vdW-DF-cx run on Ca3Mg4 (I4/mmm), (110) surface, 7.9 Å film (remark: doubtful) finished: electronic DOS in a window of about ±0.2 eV centered on the Fermi energy = 0.844 states/eV per atom
optPBE-vdW run on Pd4Ag3, (101) film, about 8 Å thick ({771} on the underlying cubic axes), with Au for the outermost Ag finished: electronic DOS in a window of about ±0.2 eV centered on the Fermi energy = 0.951 states/eV per atom
mBEEF run on In5N2PAs2 (Imm2) finished: electronic DOS in a window of about ±0.2 eV centered on the Fermi energy = 0.024 states/eV per atom
HSEsol run on Ga3Ni2Co (P4/mmm), (1 1 0) face, 8.0 Å thick layer finished: electronic DOS in a window of about ±0.2 eV centered on the Fermi energy = 0.267 states/eV per atom
r2SCAN run on Eu2PI (R-3m) finished: electronic DOS in a window of about ±0.2 eV centered on the Fermi energy = 2.703 states/eV per atom, Fermi-surface average of v_F = 0.279 10⁵ m/s, DOS spin polarization near E_F = 99.91 %, maximum atom-resolved spin moment = 6.873 μ_B
MS-B86bl run on Zn2AuZr (F-43m), (1 1 0) face, 11.4 Å thick layer finished: electronic DOS in a window of about ±0.2 eV centered on the Fermi energy = 0.362 states/eV per atom
r2SCAN run on FeRu3Sc4 (I4/mmm) finished: electronic DOS in a window of about ±0.2 eV centered on the Fermi energy = 0.589 states/eV per atom, DOS spin polarization near E_F = -12.14 %, maximum atom-resolved spin moment = 2.798 μ_B
rev-vdW-DF2 run on AlInS2 (C2/m) finished: electronic DOS in a window of about ±0.2 eV centered on the Fermi energy = 0.066 states/eV per atom
PBEsol run on CaMgBi, (100) film, about 9 Å thick (on the ordered crystal's own axes), with Sr for the outermost Ca finished: electronic DOS in a window of about ±0.2 eV centered on the Fermi energy = 0.419 states/eV per atom
LDA run on Zr3C, (11-20)-oriented film, thickness: approx. 8 Å finished: electronic DOS in a window of about ±0.2 eV centered on the Fermi energy = 1.016 states/eV per atom
r2SCAN run on PtSrBaGe (R3m) finished: electronic DOS in a window of about ±0.2 eV centered on the Fermi energy = 0.625 states/eV per atom, Fermi-surface average of v_F = 3.173 10⁵ m/s
LDA run on SiSn (I213) finished: electronic DOS in a window of about ±0.2 eV centered on the Fermi energy = 0.395 states/eV per atom
MS-B86bl run on GaCuZr (F-43m), (1 1 0) face, 12.5 Å thick layer finished: electronic DOS in a window of about ±0.2 eV centered on the Fermi energy = 0.433 states/eV per atom
r2SCAN run on Hf2CSi (P63/mmc), (11-20) surface, 4.9 Å film finished: electronic DOS in a window of about ±0.2 eV centered on the Fermi energy = 0.694 states/eV per atom
HSE06 run on Ti5In4 (I4/mmm), (110) surface, 14.3 Å film finished: electronic DOS in a window of about ±0.2 eV centered on the Fermi energy = 0.598 states/eV per atom
HSEsol run on Sn2Al2La3 (Immm) finished: electronic DOS in a window of about ±0.2 eV centered on the Fermi energy = 0.748 states/eV per atom
HISS+SOC run on BiSnGa (I4mm), (1 1 0) face, 12.2 Å thick layer (remark: doubtful) finished: electronic DOS in a window of about ±0.2 eV centered on the Fermi energy = 0.388 states/eV per atom
r2SCAN+SOC run on LaY2In (I-4m2), (100) surface, 9.5 Å film finished: electronic DOS in a window of about ±0.2 eV centered on the Fermi energy = 1.334 states/eV per atom
HSE06 run on Ta2TiGe6, (001)-oriented film, approximately 14 Å in thickness, {0001}-oriented with respect to the parent hexagonal axes finished: electronic DOS in a window of about ±0.2 eV centered on the Fermi energy = 0.547 states/eV per atom
r2SCAN run on Sc2SiTe (R-3m), (10-10) surface, 5.7 Å film finished: electronic DOS in a window of about ±0.2 eV centered on the Fermi energy = 0.890 states/eV per atom
r2SCAN run on NiSe, (0001)-oriented film, thickness: approx. 8 Å finished: electronic DOS in a window of about ±0.2 eV centered on the Fermi energy = 0.776 states/eV per atom
LDA (VWN) run on Ru2Ni2Cu (I4/mmm) finished: electronic DOS in a window of about ±0.2 eV centered on the Fermi energy = 0.897 states/eV per atom
PBEsol run on Pt2TiScCa (I-4m2), (1 0 0) face, 8.7 Å thick layer finished: electronic DOS in a window of about ±0.2 eV centered on the Fermi energy = 1.157 states/eV per atom
r2SCAN run on Al2RhRu2Nb (P4mm), (1 1 0) face, 8.6 Å thick layer finished: electronic DOS in a window of about ±0.2 eV centered on the Fermi energy = 0.547 states/eV per atom